Relaxed structures from a DFT study of RhCl(PF3) adsorbed on Rh(100)

They can include metastable forms and reference structures, such as a clean host or a free molecule. Learned potentials proposed many of the starting structures, and made any amorphous part.

A slab (ClF3PRh81), relaxed in rev-vdW-DF2 with the first 48 atoms held:
86
Lattice="10.7803 0 0 0 10.7803 0 0 0 25" pbc="T T F"
Rh 0 0 6
Rh 2.695 0 6
Rh 5.39 0 6
Rh 8.085 0 6
Rh 0 2.695 6
Rh 2.695 2.695 6
Rh 5.39 2.695 6
Rh 8.085 2.695 6
Rh 0 5.39 6
Rh 2.695 5.39 6
Rh 5.39 5.39 6
Rh 8.085 5.39 6
Rh 0 8.085 6
Rh 2.695 8.085 6
Rh 5.39 8.085 6
Rh 8.085 8.085 6
Rh 1.347 1.347 7.906
Rh 4.043 1.347 7.906
Rh 6.738 1.347 7.906
Rh 9.433 1.347 7.906
Rh 1.347 4.043 7.906
Rh 4.043 4.043 7.906
Rh 6.738 4.043 7.906
Rh 9.433 4.043 7.906
Rh 1.347 6.738 7.906
Rh 4.043 6.738 7.906
Rh 6.738 6.738 7.906
Rh 9.433 6.738 7.906
Rh 1.347 9.433 7.906
Rh 4.043 9.433 7.906
Rh 6.738 9.433 7.906
Rh 9.433 9.433 7.906
Rh 0 0 9.811
Rh 2.695 0 9.811
Rh 5.39 0 9.811
Rh 8.085 0 9.811
Rh 0 2.695 9.811
Rh 2.695 2.695 9.811
Rh 5.39 2.695 9.811
Rh 8.085 2.695 9.811
Rh 0 5.39 9.811
Rh 2.695 5.39 9.811
Rh 5.39 5.39 9.811
Rh 8.085 5.39 9.811
Rh 0 8.085 9.811
Rh 2.695 8.085 9.811
Rh 5.39 8.085 9.811
Rh 8.085 8.085 9.811
Rh 1.346 1.347 11.724
Rh 4.044 1.337 11.721
Rh 6.741 1.344 11.72
Rh 9.432 1.355 11.724
Rh 1.35 4.046 11.739
Rh 4.05 4.035 11.725
Rh 6.748 4.041 11.721
Rh 9.448 4.059 11.739
Rh 4.04 6.735 11.739
Rh 6.738 6.739 11.724
Rh 9.437 6.746 11.738
Rh 1.339 9.428 11.738
Rh 4.027 9.417 11.739
Rh 6.73 9.433 11.724
Rh 9.431 9.435 11.731
Rh 1.352 6.734 11.769
Rh 0.001 0.044 13.543
Rh 2.706 2.652 13.546
Rh 5.434 5.379 13.546
Rh 8.042 8.084 13.544
Rh 8.07 0.015 13.551
Rh 5.402 2.684 13.551
Rh 8.086 2.699 13.554
Rh 10.773 2.707 13.552
Rh 2.763 5.324 13.6
Rh 0.001 5.407 13.611
Rh 8.094 5.386 13.553
Rh 2.678 8.083 13.611
Rh 5.379 8.092 13.553
Rh 2.699 10.772 13.553
Rh 5.387 10.779 13.554
Rh 10.675 8.19 13.757
Rh 1.363 6.719 15.359
P 10.437 8.445 15.915
Cl 2.949 5.128 15.983
F 9.319 9.559 16.222
F 9.787 7.381 16.91
F 0.728 9.11 16.892

A slab (ClF3PRh81), relaxed in rev-vdW-DF2 with the first 48 atoms held:
86
Lattice="10.7803 0 0 0 10.7803 0 0 0 25" pbc="T T F"
Rh 0 0 6
Rh 2.695 0 6
Rh 5.39 0 6
Rh 8.085 0 6
Rh 0 2.695 6
Rh 2.695 2.695 6
Rh 5.39 2.695 6
Rh 8.085 2.695 6
Rh 0 5.39 6
Rh 2.695 5.39 6
Rh 5.39 5.39 6
Rh 8.085 5.39 6
Rh 0 8.085 6
Rh 2.695 8.085 6
Rh 5.39 8.085 6
Rh 8.085 8.085 6
Rh 1.347 1.347 7.906
Rh 4.043 1.347 7.906
Rh 6.738 1.347 7.906
Rh 9.433 1.347 7.906
Rh 1.347 4.043 7.906
Rh 4.043 4.043 7.906
Rh 6.738 4.043 7.906
Rh 9.433 4.043 7.906
Rh 1.347 6.738 7.906
Rh 4.043 6.738 7.906
Rh 6.738 6.738 7.906
Rh 9.433 6.738 7.906
Rh 1.347 9.433 7.906
Rh 4.043 9.433 7.906
Rh 6.738 9.433 7.906
Rh 9.433 9.433 7.906
Rh 0 0 9.811
Rh 2.695 0 9.811
Rh 5.39 0 9.811
Rh 8.085 0 9.811
Rh 0 2.695 9.811
Rh 2.695 2.695 9.811
Rh 5.39 2.695 9.811
Rh 8.085 2.695 9.811
Rh 0 5.39 9.811
Rh 2.695 5.39 9.811
Rh 5.39 5.39 9.811
Rh 8.085 5.39 9.811
Rh 0 8.085 9.811
Rh 2.695 8.085 9.811
Rh 5.39 8.085 9.811
Rh 8.085 8.085 9.811
Rh 1.348 1.343 11.727
Rh 4.042 1.345 11.73
Rh 9.434 1.349 11.723
Rh 6.739 1.355 11.725
Rh 1.338 4.033 11.716
Rh 4.032 4.046 11.73
Rh 9.428 4.043 11.727
Rh 6.73 4.053 11.734
Rh 1.351 6.727 11.73
Rh 9.43 6.737 11.73
Rh 1.358 9.426 11.734
Rh 6.747 9.443 11.722
Rh 9.44 9.434 11.725
Rh 6.733 6.745 11.753
Rh 4.058 6.753 11.763
Rh 4.05 9.428 11.753
Rh 5.39 2.701 13.548
Rh 0.006 8.085 13.547
Rh 0.001 0.001 13.555
Rh 2.688 0.004 13.556
Rh 5.402 0.033 13.55
Rh 8.095 0.01 13.552
Rh 2.684 2.69 13.551
Rh 8.086 2.696 13.555
Rh 10.775 2.69 13.554
Rh 2.664 5.359 13.59
Rh 5.391 5.354 13.595
Rh 8.089 5.383 13.556
Rh 10.775 5.379 13.551
Rh 2.658 8.087 13.595
Rh 8.118 8.097 13.55
Rh 5.447 8.142 13.661
Rh 4.013 6.711 15.351
Cl 5.626 8.31 16.008
F 2.933 3.942 16.706
P 2.812 5.518 16.686
F 1.235 5.633 16.693
F 3.024 5.743 18.239

A slab (ClF3PRh81), relaxed in rev-vdW-DF2 with the first 48 atoms held:
86
Lattice="10.7803 0 0 0 10.7803 0 0 0 25" pbc="T T F"
Rh 0 0 6
Rh 2.695 0 6
Rh 5.39 0 6
Rh 8.085 0 6
Rh 0 2.695 6
Rh 2.695 2.695 6
Rh 5.39 2.695 6
Rh 8.085 2.695 6
Rh 0 5.39 6
Rh 2.695 5.39 6
Rh 5.39 5.39 6
Rh 8.085 5.39 6
Rh 0 8.085 6
Rh 2.695 8.085 6
Rh 5.39 8.085 6
Rh 8.085 8.085 6
Rh 1.347 1.347 7.906
Rh 4.043 1.347 7.906
Rh 6.738 1.347 7.906
Rh 9.433 1.347 7.906
Rh 1.347 4.043 7.906
Rh 4.043 4.043 7.906
Rh 6.738 4.043 7.906
Rh 9.433 4.043 7.906
Rh 1.347 6.738 7.906
Rh 4.043 6.738 7.906
Rh 6.738 6.738 7.906
Rh 9.433 6.738 7.906
Rh 1.347 9.433 7.906
Rh 4.043 9.433 7.906
Rh 6.738 9.433 7.906
Rh 9.433 9.433 7.906
Rh 0 0 9.811
Rh 2.695 0 9.811
Rh 5.39 0 9.811
Rh 8.085 0 9.811
Rh 0 2.695 9.811
Rh 2.695 2.695 9.811
Rh 5.39 2.695 9.811
Rh 8.085 2.695 9.811
Rh 0 5.39 9.811
Rh 2.695 5.39 9.811
Rh 5.39 5.39 9.811
Rh 8.085 5.39 9.811
Rh 0 8.085 9.811
Rh 2.695 8.085 9.811
Rh 5.39 8.085 9.811
Rh 8.085 8.085 9.811
Rh 4.045 1.347 11.726
Rh 6.738 1.347 11.737
Rh 1.344 1.354 11.741
Rh 1.348 4.043 11.735
Rh 4.049 4.044 11.723
Rh 6.753 4.031 11.736
Rh 9.444 4.036 11.737
Rh 1.347 6.744 11.725
Rh 4.039 6.736 11.719
Rh 6.735 6.729 11.718
Rh 9.436 6.735 11.723
Rh 1.332 9.448 11.739
Rh 4.038 9.434 11.725
Rh 6.734 9.429 11.73
Rh 9.428 9.436 11.738
Rh 9.427 1.343 11.764
Rh 2.739 2.693 13.544
Rh 5.402 2.705 13.549
Rh 0 5.429 13.547
Rh 8.077 8.04 13.542
Rh 10.779 0.01 13.61
Rh 8.095 2.716 13.601
Rh 2.708 5.406 13.55
Rh 5.392 5.39 13.552
Rh 8.081 5.385 13.55
Rh 0.007 8.093 13.554
Rh 2.695 8.088 13.553
Rh 5.381 8.071 13.552
Rh 8.054 10.703 13.605
Rh 2.686 10.775 13.553
Rh 5.351 10.771 13.557
Rh 0.091 2.788 13.76
Rh 9.333 1.346 15.355
P 0.561 2.801 15.884
Cl 7.565 10.7 15.944
F 1.599 3.95 16.291
F 1.334 1.64 16.641
F 10.309 3.202 17.051

A slab (ClF3PRh81), relaxed in rev-vdW-DF2 with the first 48 atoms held:
86
Lattice="10.7803 0 0 0 10.7803 0 0 0 25" pbc="T T F"
Rh 0 0 6
Rh 2.695 0 6
Rh 5.39 0 6
Rh 8.085 0 6
Rh 0 2.695 6
Rh 2.695 2.695 6
Rh 5.39 2.695 6
Rh 8.085 2.695 6
Rh 0 5.39 6
Rh 2.695 5.39 6
Rh 5.39 5.39 6
Rh 8.085 5.39 6
Rh 0 8.085 6
Rh 2.695 8.085 6
Rh 5.39 8.085 6
Rh 8.085 8.085 6
Rh 1.347 1.347 7.906
Rh 4.043 1.347 7.906
Rh 6.738 1.347 7.906
Rh 9.433 1.347 7.906
Rh 1.347 4.043 7.906
Rh 4.043 4.043 7.906
Rh 6.738 4.043 7.906
Rh 9.433 4.043 7.906
Rh 1.347 6.738 7.906
Rh 4.043 6.738 7.906
Rh 6.738 6.738 7.906
Rh 9.433 6.738 7.906
Rh 1.347 9.433 7.906
Rh 4.043 9.433 7.906
Rh 6.738 9.433 7.906
Rh 9.433 9.433 7.906
Rh 0 0 9.811
Rh 2.695 0 9.811
Rh 5.39 0 9.811
Rh 8.085 0 9.811
Rh 0 2.695 9.811
Rh 2.695 2.695 9.811
Rh 5.39 2.695 9.811
Rh 8.085 2.695 9.811
Rh 0 5.39 9.811
Rh 2.695 5.39 9.811
Rh 5.39 5.39 9.811
Rh 8.085 5.39 9.811
Rh 0 8.085 9.811
Rh 2.695 8.085 9.811
Rh 5.39 8.085 9.811
Rh 8.085 8.085 9.811
Rh 4.044 1.341 11.725
Rh 6.739 1.346 11.723
Rh 1.347 1.35 11.731
Rh 9.433 1.352 11.727
Rh 4.052 4.033 11.722
Rh 6.745 4.041 11.725
Rh 9.443 4.05 11.734
Rh 6.735 6.739 11.73
Rh 9.436 6.748 11.73
Rh 1.337 9.429 11.73
Rh 4.035 9.422 11.734
Rh 6.733 9.433 11.727
Rh 9.423 9.443 11.716
Rh 1.355 4.048 11.753
Rh 1.363 6.722 11.763
Rh 4.037 6.73 11.753
Rh 8.091 5.39 13.548
Rh 2.695 10.774 13.548
Rh 5.391 -0.001 13.555
Rh 8.08 0.005 13.554
Rh 10.769 0.005 13.551
Rh 2.707 2.662 13.55
Rh 5.4 2.685 13.552
Rh 8.086 2.694 13.555
Rh 10.773 2.691 13.556
Rh 5.423 5.379 13.55
Rh 10.744 5.389 13.595
Rh 2.696 8.122 13.595
Rh 5.394 8.092 13.556
Rh 8.08 8.097 13.551
Rh 10.749 8.116 13.59
Rh 2.752 5.334 13.661
Rh 1.318 6.765 15.351
Cl 2.925 5.16 16.008
F 9.319 7.83 16.696
P 0.115 7.957 16.686
F 0.224 9.534 16.7
F 0.332 7.739 18.239

A slab (ClF3PRh81), relaxed in rev-vdW-DF2 with the first 48 atoms held:
86
Lattice="10.7803 0 0 0 10.7803 0 0 0 25" pbc="T T F"
Rh 0 0 6
Rh 2.695 0 6
Rh 5.39 0 6
Rh 8.085 0 6
Rh 0 2.695 6
Rh 2.695 2.695 6
Rh 5.39 2.695 6
Rh 8.085 2.695 6
Rh 0 5.39 6
Rh 2.695 5.39 6
Rh 5.39 5.39 6
Rh 8.085 5.39 6
Rh 0 8.085 6
Rh 2.695 8.085 6
Rh 5.39 8.085 6
Rh 8.085 8.085 6
Rh 1.347 1.347 7.906
Rh 4.043 1.347 7.906
Rh 6.738 1.347 7.906
Rh 9.433 1.347 7.906
Rh 1.347 4.043 7.906
Rh 4.043 4.043 7.906
Rh 6.738 4.043 7.906
Rh 9.433 4.043 7.906
Rh 1.347 6.738 7.906
Rh 4.043 6.738 7.906
Rh 6.738 6.738 7.906
Rh 9.433 6.738 7.906
Rh 1.347 9.433 7.906
Rh 4.043 9.433 7.906
Rh 6.738 9.433 7.906
Rh 9.433 9.433 7.906
Rh 0 0 9.811
Rh 2.695 0 9.811
Rh 5.39 0 9.811
Rh 8.085 0 9.811
Rh 0 2.695 9.811
Rh 2.695 2.695 9.811
Rh 5.39 2.695 9.811
Rh 8.085 2.695 9.811
Rh 0 5.39 9.811
Rh 2.695 5.39 9.811
Rh 5.39 5.39 9.811
Rh 8.085 5.39 9.811
Rh 0 8.085 9.811
Rh 2.695 8.085 9.811
Rh 5.39 8.085 9.811
Rh 8.085 8.085 9.811
Rh 1.348 1.361 11.747
Rh 4.056 1.353 11.712
Rh 6.738 1.361 11.716
Rh 9.419 1.353 11.712
Rh 4.03 4.037 11.749
Rh 6.738 4.042 11.728
Rh 9.445 4.037 11.749
Rh 1.347 6.748 11.745
Rh 6.738 6.736 11.719
Rh 1.347 9.439 11.736
Rh 4.049 9.437 11.719
Rh 6.738 9.426 11.706
Rh 9.426 9.437 11.719
Rh 1.347 4.048 11.762
Rh 4.02 6.752 11.752
Rh 9.455 6.752 11.752
Rh 2.825 0.02 13.527
Rh 5.427 -0.001 13.539
Rh 8.048 -0.001 13.539
Rh 10.65 0.02 13.527
Rh 5.397 2.698 13.557
Rh 8.078 2.697 13.557
Rh 2.738 5.418 13.566
Rh 5.408 5.393 13.555
Rh 8.067 5.393 13.555
Rh 10.738 5.418 13.566
Rh 2.746 8.111 13.616
Rh 5.413 8.087 13.554
Rh 8.062 8.087 13.554
Rh 10.729 8.111 13.616
Rh 2.696 2.723 13.701
Rh 10.779 2.723 13.701
Rh 1.348 0.88 15.315
Cl 1.347 8.977 15.468
P 1.345 3.18 15.645
F 1.344 4.844 15.747
F 0.16 3.084 16.747
F 2.53 3.086 16.747
